1. reaction HOCH<sub>2</sub>CH<sub>2</sub>OH(g) → HOCH<sub>2</sub>CH<sub>2</sub>O(g) + H(g), parent molecule: ethylene glycol: CCSD(T)//ωB97X-D3(BJ) (remark: not checked against measurements) BDE(0 K) 4.48 eV
2. the reaction COOH* → CO2* + H* on Ni/Si-terminated NiSi(010) (axes b < a < c): optB88-vdW//rev-vdW-DF2 (remark: the same calculation in rev-vdW-DF2 missed its lab check) E<sub>a</sub> from the adsorbed reactant 0.54 eV
3. W (Im-3m), Mg on W's site at the top of the slip by 1/2[1-11] on (110): RPBE on r2SCAN geometries (remark: not checked against measurements; the reference site may not be converged) E<sub>seg</sub> at the site nearest the fault plane, negative for binding -0.444 eV
4. supported Ni_3 cluster on bare MgO(100), lowest form found, unreacted with the surface: r2SCAN+rVV10 (remark: this method missed its lab check) energy gain per atom on clustering of isolated adatoms (positive if clustering is favorable) 1.05 eV, reaction energy for cluster(N) → cluster(N−1) + isolated adatom, all adsorbed 1.54 eV, E<sub>f</sub>/atom, referenced to the bulk metal 2.26 eV, E<sub>bind</sub> per atom, free-atom reference (positive = stable) 2.59 eV
5. hydroxyl-terminated bixbyite In<sub>2</sub>O<sub>3</sub>(111) with 3.4 bridging OH groups per square nanometer, band of the antisymmetric deformation of CH3 bonded to Si (6 modes per cell) at the reacting site after the step O-H* + SiMe3(NMe2) → O-SiMe3* + HNMe2, 1.8 nm² cell: r2SCAN+rVV10 (remark: such values missed their lab check in r2SCAN+rVV10; noisy force constants; the product may have lower forms) harmonic wavenumber of the lowest mode in the band 1433 cm⁻¹, ν̃_harm of the band's highest-wavenumber component 1466 cm⁻¹, harmonic IR band position for out-of-plane polarization 1458 cm⁻¹, harmonic vibrational wavenumber for polarisation in the surface plane 1447 cm⁻¹
6. h-BN-like AlN with 8.33% In substitution on the cation sublattice, layers constrained to be planar, clamped to the wurtzite phase's (0001) plane at -2% biaxial strain, one quasi-random Al44In4N48 cell: r2SCAN+rVV10 (remark: not checked against measurements) energy relative to the wz film 641.5 meV per formula unit
7. ionizing collision of an electron with a free ZrS molecule yielding Zr + S⁺ + 2e: PBE0-D3(BJ)//ωB97X-D3(BJ) (remark: not checked against measurements; a ground state's spin is unsure; an atom's spin-orbit lowering may be too small) minimum energy thermochemically required for the reaction at 0 K 16.17 eV
8. aqueous-phase OH⁻ attack cleaving the B–O linkage of a BF<sub>2</sub>-OSi(OH)<sub>3</sub> cluster representing borosilicate glass, 3 further explicit waters, etchant at 1 mol/L, an alternative to the lowest path found, associative path: LC-ωPBE-D3(BJ)/SMD//B3LYP-D4 (remark: this method missed its lab check; rough, as a constrained structure stands in for a saddle) Δ‡G at 25 °C (greatest increase from the reactants or any preceding local minimum) 97.8 kJ/mol
9. non-crystalline In–Ga–Zn oxide with [In]:[Ga]:[Zn] = 2:2:1, O atom (bonded to 1 In, 2 Ga and 1 Zn; 3.29 Å from the defect) at interstitial H (charge -1; as H on metal; nearest metals Zn at 1.6 Å, In at 2.0 Å, In at 3.3 Å, Ga at 3.4 Å and In at 3.6 Å): DFT-r2SCAN (remark: such values missed their lab check; a learned potential made the glass; usually not the lowest form at this charge; includes a lasting rearrangement of the glass) ¹⁷O QCC (C_Q) 3.06 MHz, quadrupole asymmetry parameter η 0.47
10. AlZr (Cmcm), randomly distributed Zr_Al substitutional defects, 6.2 per 100 lattice sites, or 12% of the Al sites: r2SCAN on PBEsol geometries DOS at E<sub>F</sub> 0.65 states/(eV atom)
11. reaction MoH2Cp2(g) + 4 SiH3Cl(g) → MoSi2(s) + CpH(g) + 2 SiCl2(g) + 5/2 C2H2(g) + 13/2 H2(g): ωB97M-V with measured sublimation enthalpies and rev-vdW-DF2's formation energy of the solid (remark: this method missed its lab check) change in enthalpy on reaction, ΔH, at 298 K 5.42 eV
12. Hf on Mo's site in free-standing monolayer 2H-MoS2: DFT-HSE06 (remark: such values missed their lab check) trap level E<sub>t</sub> − E<sub>v</sub> (-1/-2) 1.83 eV, trap depth E<sub>c</sub> − E<sub>t</sub> (-1/-2) 0.39 eV, position of the -1/-2 defect transition level relative to E<sub>vac</sub> -4.54 eV
13. gas-phase ligand exchange via proton transfer WCl<sub>5</sub> + HN(CH<sub>3</sub>)<sub>2</sub> → W(N(CH<sub>3</sub>)<sub>2</sub>)Cl<sub>4</sub> + HCl: transition-state theory with Eckart tunneling on PW6B95-D3(BJ)//ωB97X-D3(BJ) (remark: the same calculation in ωB97M-V missed its lab check on rates; strong spin-orbit coupling is left out) log10 k<sub>HPL</sub> at 100 °C (k in cm³/molecule/s) -17.4, log10 k<sub>HPL</sub> at 200 °C (k in cm³/molecule/s) -16.7, log10 k<sub>HPL</sub> at 300 °C (k in cm³/molecule/s) -16.3, log10 k<sub>HPL</sub> at 400 °C (k in cm³/molecule/s) -15.9
14. non-crystalline In–Ga–Zn oxide with [In]:[Ga]:[Zn] = 1:3:2, O vacancy holding one H (charge 0; as H on metal; the missing O was bonded to 1 In and 3 Ga; nearest metals Ga at 1.7 Å, In at 2.2 Å, Ga at 2.3 Å, Ga at 2.4 Å and Ga at 3.0 Å): DFT-HSE06 (remark: not checked against measurements; a learned potential made the glass) energy of charge state q minus the mean energy of states q−1 and q+1 (q is never stable when positive) 1.21 eV
15. Ni<sub>2</sub>Hf<sub>3</sub>Si<sub>3</sub> (Cmcm), r2SCAN structure, axes a < b < c: r2SCAN + SOC average Fermi velocity 4.06 ×10⁵ m/s
16. gas-phase silylation Pt(MeCp)(CH3)3 + SiH4 → Pt(SiH3)(CH3)3 + MeCpH, MeCpH: 1-methylcyclopentadiene: PBE0-D3(BJ)//ωB97X-D3(BJ) (remark: not checked against measurements; a species has a lower, rearranged form) molar reaction enthalpy Δ<sub>r</sub>H at T = 298 K 70.4 kJ/mol